Computed values

Within r²SCAN+rVV10, a bilayer of H-MoSeTe (Se-Mo-Te from the bottom) on H-MoSeTe (Te-Mo-Se from the bottom) in AbA BcB stacking (sites lettered from the bottom, anions in capitals) (remark: not checked against measurements) is found to have a sheet density of electrons donated by the lower layer to the upper layer of 2.16 ×10¹² cm⁻².
the SWSe/SeWS bilayer of Janus WSSe in the AbA BcB configuration (vertical pressure Pz = 2 GPa, site labels in bottom-up order, uppercase anions) was studied in r²SCAN+rVV10 (remark: not checked against measurements), where its sheet density of electrons donated by the lower layer to the upper layer equals 1.81 ×10¹² cm⁻².